FePd2Cu (I4/mmm), (100) surface, 7.8 Å film
functional: GGA-PBEsol
γ_surf: 2.06 J/m2

tetragonal Al5Ni2Ta (I4/mmm), (100) slab, slab thickness = 9.8 Å
functional: GGA-PBEsol
γ_surf: 1.89 J/m2

Ta4AuSiC2 (P-6m2), (11-20) surface, 7.9 Å film
functional: r²SCAN+D3(BJ)
γ_surf: 3.00 J/m2

rhombohedral Al2PtBa (R3m), (11-20) slab, slab thickness = 10.9 Å
functional: r²SCAN+rVV10
γ_surf: 1.00 J/m2

Ga2Al3 (R-3m), (10-11) surface, 5.0 Å film
functional: HISS
remark: doubtful: it includes the strain energy of another functional's geometry
γ_surf: 0.66 J/m2

monoclinic potassium pentaselenide (C2/m), (110) slab, slab thickness = 12.3 Å
functional: r²SCAN
γ_surf: 0.17 J/m2

hexagonal Sn3Ni (P63/m), (0001) slab, slab thickness = 5.9 Å
functional: GGA-PBEsol
γ_surf: 0.58 J/m2

monoclinic Hf5YN6 (C2/m), (010) slab, slab thickness = 9.6 Å
functional: HSE
remark: doubtful: it includes the strain energy of another functional's geometry
γ_surf: 3.18 J/m2

zincblende beryllium oxide, (110) slab, slab thickness = 10.8 Å
functional: LAK
remark: doubtful: it includes the strain energy of another functional's geometry
γ_surf: 1.60 J/m2

tetragonal TlNa2PS4 (I-42m), (100) slab, slab thickness = 14.1 Å
functional: SOGGA
remark: doubtful: it includes the strain energy of another functional's geometry
γ_surf: 0.25 J/m2

Ru4Ir (R-3m), (10-11) surface, 6.9 Å film
functional: DFT-LDA
remark: doubtful: it includes the strain energy of another functional's geometry
γ_surf: 3.71 J/m2

orthorhombic Zn9Ni2Hf3 (Immm), (010) slab, slab thickness = 9.1 Å
functional: mBEEF
remark: doubtful: it includes the strain energy of another functional's geometry
γ_surf: 1.48 J/m2

orthorhombic AuIrLa3 (Cmcm), (100) slab, slab thickness = 8.3 Å
functional: HSE
remark: doubtful: it includes the strain energy of another functional's geometry
γ_surf: 0.93 J/m2

rhombohedral In2Cd2O5 (R3m), (11-20) slab, slab thickness = 3.5 Å
functional: GGA-PBEsol
γ_surf: 0.73 J/m2

Mg2Pd4Sn3 (C2/m), (001) surface, 9.1 Å film
functional: r²SCAN+SOC
remark: doubtful: it includes the strain energy of another functional's geometry
γ_surf: 0.83 J/m2

Ni2Se3 (R-3c), (10-11) surface, 5.0 Å film
functional: GGA-PBEsol
γ_surf: 0.59 J/m2

Ta3Mo (I4/mmm), (100) surface, 6.9 Å film
functional: EAM (force field)
γ_surf: 2.09 J/m2

trigonal MnLiKCl6 (P312), (11-20) slab, slab thickness = 9.3 Å
functional: HSE
remark: doubtful: the cell's symmetry or starting geometry may have kept it from a lower structure
γ_surf: 0.27 J/m2

tetragonal Zn4Mg5 (I4/mmm), (100) slab, slab thickness = 17.5 Å
functional: BEEF-vdW
remark: doubtful: it includes the strain energy of another functional's geometry
γ_surf: 0.73 J/m2

CoAl3 (P63/mmc), (0001) surface, 7.5 Å film
functional: GGA-PBEsol
γ_surf: 1.74 J/m2

monoclinic BiCuO2 (C2/m), (010) slab, slab thickness = 9.0 Å
functional: r²SCAN
γ_surf: 0.41 J/m2

monoclinic SnCdO2 (P21/m), (001) slab, slab thickness = 15.3 Å
functional: r²SCAN+D3(BJ)-ATM
remark: doubtful: it includes the strain energy of another functional's geometry
γ_surf: 0.78 J/m2

tetragonal MoWTa4 (P4/mmm), (110) slab, slab thickness = 6.8 Å
functional: r²SCAN
γ_surf: 2.88 J/m2

orthorhombic Ni3Y2 (Cmce), (110) slab, slab thickness = 8.8 Å
functional: DFT-LDA
remark: doubtful: it includes the strain energy of another functional's geometry
γ_surf: 1.81 J/m2